Computed values

1. Ir2Rh5Zn (space group I4/mmm): r²SCAN nearest neighbours (Rh–Ir) 2.66 Å, nearest neighbours (Rh–Zn) 2.70 Å
2. AgNa2Se6Y3 (space group C2/m): r²SCAN+rVV10 energy above hull 17 meV/atom, cohesive energy 4.68 eV/atom, density 5.03 g/cm³
3. As4In2SnZn (space group I-42m): r²SCAN+rVV10 shifted to the HSE06 gap refractive index at 589 nm (across c) 4.09, refractive index at 589 nm (along c) 4.07
4. In5Sc4Zr (space group P4/mmm): r²SCAN states at the Fermi level 0.50 per eV per atom
5. Cu6Hg3As4S12 (space group R3): r²SCAN mean Bader charge (Cu) 0.55 e, mean Bader charge (Hg) 0.56 e, mean Bader charge (As) 0.76 e, mean Bader charge (S) -0.67 e
6. GaPt9Zr2 (space group P4/mmm): r²SCAN formation energy -0.91 eV/atom
7. CuFeNi6 (space group P4/mmm): r²SCAN colour CIELAB (L*) 86, colour CIELAB (a*) 0.00, colour CIELAB (b*) 1, colour CIELAB (C*) 1
8. C5H4CoNO3P (space group P2_1/c): r²SCAN+rVV10 electron mass (along a) 2.0 m_e, electron mass (along b) 16 m_e, electron mass (normal to the ab plane) 34 m_e
9. ClNU (space group C2/m): r²SCAN+rVV10 states at Fermi level with spin-orbit coupling 0.82 per eV per atom
10. F2In2O5Ra3 (space group I4/mmm): r²SCAN electron mass (in the ab plane) 0.24 m_e, electron mass (along c) 0.57 m_e
11. Zr5AlPb3 (space group P63/mcm): r²SCAN bulk modulus 106 GPa
12. BiCGeLa4 (space group Cmcm): r²SCAN mean Bader basin volume (La) 25.7 Å³, mean Bader basin volume (Ge) 44.6 Å³, mean Bader basin volume (C) 17.7 Å³, mean Bader basin volume (Bi) 48.9 Å³
13. K2NaNbSe4 (space group I-42m): r²SCAN+rVV10 energy above hull 17 meV/atom, cohesive energy 3.81 eV/atom, density 3.65 g/cm³
14. H4I5Np (space group P1): r²SCAN+rVV10 nearest neighbours (H–H) 0.75 Å, nearest neighbours (Np–H) 2.63 Å, nearest neighbours (I–I) 2.85 Å, nearest neighbours (Np–I) 2.95 Å
15. Ge2LiO6V (space group P2_1/c): r²SCAN+U formation energy -2.16 eV/atom
16. K4Zn3InF12 (space group Im-3m): r²SCAN nearest neighbours (Zn–F) 1.98 Å, nearest neighbours (In–F) 2.19 Å, nearest neighbours (K–F) 2.94 Å